When Sn3Ge3Pb2 (space group R3m, no. 160) is calculated with DFT-r2SCAN, the density is 6.408 g cm⁻³, the mean nearest-neighbor separation is 2.655 angstrom, the lattice parameter a is 4.487 angstrom, the c is 44.08 angstrom and the Pb-site bond length averaged over the 4 nearest neighbours is 2.795 angstrom.

We ran DFT-r2SCAN on PuH3 (space group P63/mmc) and found that its formation energy from the elements is -0.61 eV/atom. As measured, PuH3 (phase not stated) has a formation enthalpy of -33 kcal/mol (298 K).

When LiZnCl3 (space group Cmc2_1, no. 36) is calculated with rev-vdW-DF2, the computed bandgap is 4.15 eV.

When ytterbium oxysulfide (space group P-3m1, no. 164) (under an applied pressure of 3 GPa) is calculated with DFT-r2SCAN, the bulk modulus K is 154 GPa.

When C8H12N4 (space group P-1, no. 2) (under an applied pressure of 1 GPa) is calculated with r²SCAN+D3(BJ) (remark: without LO-TO splitting), the ω_max(Γ) is 3175 cm-1.

When BaSrAu2S2H2 (space group P4mm) is calculated with DFT-HSE06, the computed bandgap is 1.49 eV.

When GaBiTa2O8 (space group Cm, no. 8) (constrained to the InGaTa2O8 lattice) is calculated with DFT-PBEsol, the m_h* (harmonic average over directions) is 3.134 mₑ.

When RhAs (space group Pnma) (+1.6% uniaxial strain along [001]) is calculated with MGGAC, the density of states within about 0.2 eV of the Fermi energy is 0.418 states/eV per atom.

When Pb4GeSi7 (space group P3m1) (at 4 GPa) is calculated with DFT-r2SCAN (remark: doubtful: the cell's symmetry or starting geometry may have kept it from a lower structure), the density of states within about 0.4 eV of the Fermi energy is 0.395 states/eV per atom.

We ran DFT-HSE06 on ilmenite nickel titanate ([0001] axis strained by +2%, remaining dimensions unchanged) and found that its computed bandgap is 4.08 eV.

When OsRuFe2P4 (space group Pm) is calculated with DFT-PBEsol, the net magnetic moment μ is 0.02 μB per atom.

We ran DFT (LDA) on CdMnSe2 (space group Cm, no. 8) and found that its computed bandgap is 0.58 eV.

We ran optB88-vdW on Ni2Cu4Al9 (space group P-3m1) (at 10 GPa) and found that its density of states within about 0.4 eV of the Fermi energy is 0.222 states/eV per atom.

When C8H4Cl2N2 (space group C2/c) (at 1 GPa) is calculated with rVV10, the m_h* (harmonic average over directions) is 1.630 mₑ.

When Mg2ZnHgSSe3 (space group Pm, no. 6) (under an applied pressure of 2 GPa) is calculated with DFT-r2SCAN, the CBM effective mass is 0.14 mₑ.

We ran DFT (LDA) on C16H12Se2 (space group P2_1, no. 4) (remark: doubtful) and found that its m_h* (harmonic average over directions) is 3.568 mₑ.

When La6As2SbBi3 (space group C2/m, no. 12) ((010)-plane biaxial strain: -1%) is calculated with DFT-PBEsol, the cell volume per atom is 32.2 A^3/atom.

We ran DFT (LDA) on CdMn2Rh3 (space group P4/mmm, no. 123) (remark: doubtful: it includes the strain energy of another functional's geometry) and found that its formation energy from the elements is 0.05 eV/atom.

We ran DFT-PBEsol on CoAlGe (space group Imma, no. 74) and found that its density of states within about 0.4 eV of the Fermi energy is 0.625 states/eV per atom and its ΔE vs. P4/nmm order is -19.33 meV per atom.

When CuBeSe2 (space group I-42d, no. 122) is calculated with PET-OMat-S (machine-learned potential), the Hill shear modulus is 15.07 GPa, the Young's modulus (Voigt–Reuss–Hill average) is 42.16 GPa, the c11 is 84.37 GPa, the c12 is 67.95 GPa, the c13 is 60.84 GPa and the c33 is 80.05 GPa.

When ZnMoN2 (space group P-6m2, no. 187) is calculated with SevenNet-0 (machine-learned potential), the cell volume per atom is 10.7 A^3/atom.

When AgP2VS6 (space group P2/c, no. 13) is calculated with DFT (LDA) (remark: doubtful: it includes the strain energy of another functional's geometry), the formation energy from the elements is -0.46 eV/atom.

We ran AM05 on BaGa2Te4 (space group Cccm, no. 66) and found that its computed minimum vertical band gap is 0.656 eV.

We ran DFT-r2SCAN on Ti3Nb (space group Pmmn) (+2.25% shear strain between [100] and [010]) and found that its mean nearest-neighbor separation is 2.758 angstrom, its minimum distance from Ti to its nearest neighbors is 2.748 angstrom and its longest Ti–X distance (X = first-shell neighbor) is 3.047 angstrom.